First-principles data

At the a learned potential (on structures that it relaxed and DFT didn't) level, Ca4CoLa3Mn7O24 (R3) (ion: O, by: vacancy, directions: 3) shows an O vacancy migration barrier for 3D diffusion (machine-learning potential) of 0.86 eV.
According to a learned potential (on structures that it relaxed and DFT didn't), CuNbO3 (R3c) (ion: O, by: vacancy, directions: 3) has an O vacancy migration barrier for 3D diffusion (machine-learning potential) of 0.63 eV.